Calculated properties

formula & system & functional & remark & result \\
\hline
monoclinic ZrO2 & V(O)–Ge(Zr) complex, minimum-energy configuration at every charge state & DD-r²SCAN & not checked against measurements & lowest eigenvalue of the elastic dipole tensor in charge state 0 (positive for lattice expansion) 1.6 eV; median of the three elastic dipole tensor eigenvalues for the defect with charge 0 (positive when the crystal tends to expand) 5.1 eV; maximum eigenvalue of the elastic dipole tensor Pij for q = 0 (positive = expansive) 6.5 eV \\
gas-phase dissociative electron attachment e⁻ + tBu-amd → (CH3)2CNC(CH3)NC(CH3)3 + CH3⁻ & parent molecule: the neutral radical of the N,N'-di-tert-butylacetamidinato ligand & PBE0-D3(BJ)//ωB97X-D3(BJ) & not checked against measurements & thermochemical threshold Eth(0 K) 0.86 eV \\
hydroxylated α-Al2O3(0001) (15.3 bridging OH/nm²) & ordered monolayer of the aminosilane C22H49NSi (O-H* + R-SiMe2(NMe2) → O-SiMe2R* + HNMe2, R = octadecyl), 2.56 molecules/nm², 2 per cell & rev-vdW-DF2 & not checked against measurements & ΔE_rxn per molecule (vs uncoated surface + gas, negative if favourable) -1.60 eV; area-normalized reaction energy with respect to the uncoated substrate and the vapor (negative values favorable) -4.1 eV/nm² \\
Si-alloyed BaTiO3 perovskite with 1 Si on the Ti sublattice per 8 formula units & stress-free, space group Cm, pseudocubic axes a ≤ b ≤ c, single domain at 0 K and fixed strain & r²SCAN+rVV10 with PBEsol's Born charges and ε∞ & this method missed its lab check; functionals give different space groups; the cell is polar, so this may be a frozen ferroelectric's response & min. principal dielectric constant (static) 20.3; middle eigenvalue of the static dielectric tensor 121; static dielectric constant εs (largest principal component) 150 \\
amorphous InGaZnO4 & O atom (of a hydroxyl; neighbours Zn at 1.99 Å (which has 4 O), In at 2.18 Å (6 O), Zn at 2.31 Å (5 O); H at 0.978 Å; 0.98 Å from the defect) at interstitial H (charge +1; as a hydroxyl; nearest metals Zn at 2.3 Å, In at 2.5 Å, Zn at 2.6 Å, Ga at 2.6 Å and Zn at 2.8 Å), 1 eV broadening applied, energy calibrant: measured ZnO peak & r²SCAN with half a core hole & not checked against measurements; a learned potential made the glass & O K-edge XAS peak cross-section (1st of 3 peaks) 0.88 Mb; oxygen K-edge photoabsorption cross section at peak 2 of 3 1.36 Mb; absolute height of the 3rd of 3 oxygen K-edge absorption peaks 0.61 Mb \\
clean Ru(0001) & reaction HfCp(NMe2)3 → Hf(C5H5)(NMe2)2* + NMe2* (HfCp(NMe2)3 = (cyclopentadienyl)tris(dimethylamido)hafnium), 1.01 nm² periodic slab model & optB88-vdW//r²SCAN+rVV10 & not checked against measurements & energy change of reaction from isolated reactants to adsorbed products -2.05 eV \\
gas-phase reaction WOCl3 → WCl3 + O & - & a collision-limit estimate on ωB97M-V//PBE0-D3(BJ) with Lindemann falloff & not checked against measurements & log k upper limit (base 10, k in s⁻¹) at 300 °C and 100 Pa N2 -42.7 \\
180°-twisted heterobilayer of SnS2 atop HfS2 with the stacking sequence AbC AcB & bottom-up stacking notation, uppercase anions, strained into a commensurate 1×1 cell & rev-vdW-DF2 with spin-orbit coupling & not checked against measurements & calculated VBM–CBM gap 1.08 eV \\